[GAM] tetragonal AgPN2 (I-42d, no. 122): lowest optical phonon at the zone centre (negative if imaginary) = 91.27 cm⁻¹, mean electronic relative permittivity = 5.536, long-wavelength refractive index (mean over directions) = 2.353, birefringence (extraordinary less ordinary index) = -0.052
[HSE06 hybrid DFT] Ti5Ge (Cmmm): computed band gap = 0.00 eV